PBE predicts that a (100) film of SnSiO4 (about 9 Å thick (on the ordered crystal's own axes), with S for the outermost O) (remark: doubtful: the gap is so narrow that the bands may be crossed or inverted) has a calculated energy band gap of 0.1 eV. HSE06 predicts that the (110) facet of muriate of potash (KCl) (11.3 Å film) has a calculated energy band gap of 5.5 eV. Measurements on bulk KCl (NaCl type, Fm-3m) find a band gap of 8.5 eV. HSE06@PBE gives a sheet of PbBrI in P3m1, #156 (3 layers) a calculated energy band gap of 3.0 eV. HSE06 gives K2Se3 in Cmc21 a calculated energy band gap of 1.5 eV.